Simulation summary

formula  symmetry  system  theory  remark  result
Al7BN8  Cm  K on B's site, an ordered alloy  DD-RSH-CAM  a further charge may be stable  highest stable charge 4 e; lowest stable charge -2 e
bixbyite La2O3  -  substitutional Mg impurity at the La site, on the 8a site with 6 O neighbours at a mean 2.45 Å  r2SCAN with HSE06 band edges  this method missed its lab check  highest stable charge 2 e; lowest stable charge -1 e
ordered In0.25Al0.75P  P-43m  substitutional Mo impurity at the In site, an ordered alloy  DD-RSH-CAM  -  highest stable charge 1 e; lowest stable charge -1 e
ordered AlSb0.75As0.25  P-43m  substitutional W impurity at the Al site, an ordered alloy  DD-RSH-CAM  -  highest stable charge 1 e
zinc-blende InSb  F-43m  I on Sb's site  DD-RSH-CAM  this method missed its lab check  highest stable charge 2 e; lowest stable charge 0.00 e
monoclinic As2Se3  P21/c  Ir on As's site, on the 4e site with 3 Se neighbours at a mean 2.43 Å  r2SCAN+rVV10 with HSE06 band edges  a lower state may be missing; a further charge may be stable  highest stable charge 1 e
cubic AlSb  -  substitutional Cu impurity at the Al site  DD-RSH-CAM  this method missed its lab check  highest stable charge 0.00 e; lowest stable charge -2 e
ordered Hf0.5Zr0.5O2  P21  Cr interstitial defect, an ordered alloy  HSE06  a lower state may be missing; a further charge may be stable; this method missed its lab check  highest stable charge 5 e; lowest stable charge -2 e